{"compound": "LiLaPtPb", "space_group": "F-43m", "method": "PBE", "crystal density [g/cm^3]": 10.32, "E_hull (compound itself excluded from the hull) [meV per atom]": 66, "crystal binding energy relative to isolated atoms [eV atom⁻¹]": 4.28, "N(E_F) [per eV per atom]": 0.00}
{"compound": "Tl4SnSe2S2", "space_group": "P-1", "method": "r2SCAN+rVV10", "crystal density [g/cm^3]": 7.11, "E_hull (compound itself excluded from the hull) [meV per atom]": 10, "crystal binding energy relative to isolated atoms [eV atom⁻¹]": 3.20}
{"compound": "CaRh3SiB", "space_group": "P-6m2, #187", "method": "r2SCAN", "crystal density [g/cm^3]": 7.30, "crystal binding energy relative to isolated atoms [eV atom⁻¹]": 5.62, "N(E_F) [per eV per atom]": 0.39}
{"compound": "Ni2Be3Al", "space_group": "P6/mmm, #191", "method": "r2SCAN", "crystal density [g/cm^3]": 4.72, "E_hull (compound itself excluded from the hull) [meV per atom]": 90, "crystal binding energy relative to isolated atoms [eV atom⁻¹]": 4.38, "N(E_F) [per eV per atom]": 0.35}